{"compound": "niningerite (magnesium sulfide)", "system": "(001) facet, 12.9 Å slab", "method": "PET-OMAD-S+D3(BJ) (machine-learned potential)", "surface energy [J/m2]": 0.80}
{"compound": "ordered PbZr0.5Ti0.5O3(010) surface", "space_group": "Amm2, orthorhombic", "system": "16.1 Å slab", "method": "MACE-MPA-0 (machine-learned potential)", "surface energy [J/m2]": 0.63}
{"compound": "InGa2Al3Sb6(100) surface", "space_group": "C2, monoclinic", "system": "13.3 Å slab", "method": "PET-OMAD-S+D3(BJ) (machine-learned potential)", "surface energy [J/m2]": 0.80}
{"compound": "α-molybdenum diboride(11-20) surface", "space_group": "P6/mmm, hexagonal", "system": "9.1 Å slab", "method": "vdW-DF-cx", "remark": "doubtful: it includes the strain energy of another functional's geometry", "surface energy [J/m2]": 2.71}
{"compound": "GeSiO4", "space_group": "P-421m", "system": "(100) surface, 4.3 Å film", "method": "DFT-PBE", "remark": "doubtful: it includes the strain energy of another functional's geometry", "surface energy [J/m2]": 0.90}
{"compound": "ordered In0.25Al0.75N(11-20) surface", "space_group": "P3m1, trigonal", "system": "6.4 Å slab", "method": "DFT-PBEsol", "surface energy [J/m2]": 1.82}
{"compound": "yttrium monotelluride(11-20) surface", "space_group": "P63/mmc, hexagonal", "system": "8.5 Å slab", "method": "MACE-MPA-0 (machine-learned potential)", "surface energy [J/m2]": 0.66}
{"compound": "Mg4SSe3", "space_group": "P-6m2", "system": "(11-20) surface, 8.9 Å film", "method": "DFT (LDA)", "remark": "doubtful: it includes the strain energy of another functional's geometry", "surface energy [J/m2]": 0.54}
{"compound": "cadmium silicon phosphide(11-20) surface", "space_group": "R3m, rhombohedral", "system": "3.9 Å slab", "method": "revPBE", "remark": "doubtful: it includes the strain energy of another functional's geometry", "surface energy [J/m2]": 0.18}
{"compound": "ordered Hf0.5Ti0.5O2(001) surface", "space_group": "P21, monoclinic", "system": "15.2 Å slab", "method": "LDA+U", "remark": "doubtful: it includes the strain energy of another functional's geometry", "surface energy [J/m2]": 3.25}
{"compound": "O3-NaRhO2", "space_group": "R-3m", "system": "(11-20) surface, 6.2 Å film", "method": "SevenNet-0+D3(BJ) (machine-learned potential)", "surface energy [J/m2]": 1.46}
{"compound": "rubidium carbonate(10-11) surface", "space_group": "P63/mcm, hexagonal", "system": "6.1 Å slab", "method": "MS2", "remark": "doubtful: it includes the strain energy of another functional's geometry", "surface energy [J/m2]": 0.23}
{"compound": "ordered CoGe0.5Si0.5(100) surface", "space_group": "P21, monoclinic", "system": "4.5 Å slab", "method": "DFT-PBEsol", "remark": "doubtful: it includes the strain energy of another functional's geometry", "surface energy [J/m2]": 1.74}
{"compound": "ordered Mg0.5Zn0.5O(11-20) surface", "space_group": "P3m1, trigonal", "system": "4.9 Å slab", "method": "SevenNet-0 (machine-learned potential)", "surface energy [J/m2]": 1.16}
{"compound": "Na2CoRuO4(010) surface", "space_group": "C2/m, monoclinic", "system": "7.6 Å slab", "method": "DFT-PBE", "surface energy [J/m2]": 0.97}
{"compound": "alpha-Zr", "space_group": "P63/mmc", "system": "(10-11) surface, 12.1 Å film", "method": "PET-OMAD-S (machine-learned potential)", "surface energy [J/m2]": 1.59, "measured": "Zr (α (hcp), P63/mmc): mean surface energy = 1.9 J/m²"}